Simulation summary

BeZn4Se3Te2 [No. 44]
functional: PBEsol
directionally averaged hole effective mass (harmonic mean): 0.243 m₀
isotropic shear modulus μ (Hill approximation): 29.25 GPa
Hill-averaged Young's modulus: 75.61 GPa
Poisson's ratio from the Hill-averaged bulk and shear moduli: 0.292
aggregate compressional wave velocity VP: 4.286 km/s

Zn3HgS3Se [No. 38]
functional: HSE06
directionally averaged hole effective mass (harmonic mean): 0.354 m₀